{"formula": "cubic Ca₄Rh₇Bi₆", "sg": "Im3̄m", "xc": "ab initio molecular dynamics (r2SCAN, at a learned potential's melting point)", "remark": "with its light atoms made heavier", "liquid-phase diffusion constant ⟨D⟩ averaged over all atoms at the computed melting point, from DFT-MD [10⁻⁵ cm²/s]": 0.9}